Task: estimate the r2SCAN result for ordered Mg$_{0.5}$Zn$_{0.5}$S [R3m].
Answer: magnetic moment 0.00 μB per atom

Q: What does r2SCAN give for CoMnP$_{8}$ [P$\bar{1}$]?
A: The magnetic moment is 0.00 μB per atom.

Task: estimate the HSE06 result for GaGeLi$_{2}$NO$_{3}$ [Pmn2$_{1}$].
Answer: magnetic moment 0.00 μB per atom

Q: What does r2SCAN give for SeTe$_{2}$ [C2]?
A: The magnetic moment is 0.00 μB per atom.

Task: estimate the r²SCAN+rVV10 result for Cl$_{2}$NbO$_{2}$Tl [Amm2].
Answer: magnetic moment 0.00 μB per atom

Task: estimate the r²SCAN+U result for Fe2Cr2As2O9 [Pbam].
Answer: magnetic moment 0.00 μB per atom

Q: What does r2SCAN give for CaLu$_{2}$O$_{4}$ [Pnma]?
A: The magnetic moment is 0.00 μB per atom.

Task: estimate the PBE0 result for NaAlSi6O(CN2)4N6 [P1].
Answer: magnetic moment 0.00 μB per atom

Q: What does r²SCAN+rVV10 give for F$_{5}$Rb$_{2}$Zr [P4/mmm] (remark: the magnetic order is undecided)?
A: The magnetic moment is 0.12 μB per atom.

Q: What does r2SCAN give for Ba8Be24O31 [P-6]?
A: The magnetic moment is 0.00 μB per atom.

Task: estimate the r2SCAN result for Zn2GeS2 [Imm2].
Answer: magnetic moment 0.00 μB per atom

Task: estimate the r2SCAN result for sternbergite (AgFe$_{2}$S$_{3}$) [Cmce].
Answer: magnetic moment 0.00 μB per atom